Simulation summary

We ran r2SCAN on HSE06 geometries on the (Va_O–Va_O) defect complex in monoclinic Ga2O3 (charge +1, spin 1/2, on the O site with 3 Ga at a mean 1.91 Å and the O site with 3 Ga at a mean 1.87 Å, about C1 symmetry, nucleus: Ga with 5 O at 1.91 to 2.04 Å, 3.34 Å from the atom with the most spin) (remark: this charge is never the stable one) and found that its ⁶⁹Ga quadrupole coupling constant is 28.8 MHz and its local spin population from Voronoi analysis is 0.098 electrons.
We ran r2SCAN on HSE06 geometries on the (Zn_Ga–Mn_Ga) defect complex in GaN (charge 0, spin 3/2, about Cs symmetry, nucleus: Ga with 4 N at 1.94 to 1.95 Å, 3.22 Å from the atom with the most spin, mean of 2 alike) and found that its ⁶⁹Ga quadrupole coupling constant is 4.45 MHz and its local spin population from Voronoi analysis is 0.014 electrons.